Calculated properties

Calculations on the gas-phase dissociative ionization e⁻ + SiH3CH2SiH2Me → SiH3CH2SiHCH3 + H⁺ + 2 e⁻ (parent molecule: 1,3-disilabutane) with r2SCAN-D4//ωB97X-D3(BJ) (remark: not checked against measurements) yield a 0 K thermochemical threshold energy of 17.34 eV. With transition-state theory on optB88-vdW//r2SCAN+rVV10, we obtain for bis(cyclopentadienyl)dihydridomolybdenum adsorbed on a full inhibitor layer of acetic acid (bound by AcOH → C2H3O2* + ½ H2; 7.4 per nm²), less one molecule per cell, on bare W(110) surface (surface cell area 1.48 nm²) (remark: not checked against measurements; with estimated vibrations) a decadic logarithm of the molecular desorption rate constant in s⁻¹ at 150 °C of 11.7 and a decadic logarithm of the molecular desorption rate constant in s⁻¹ at 250 °C of 12.7.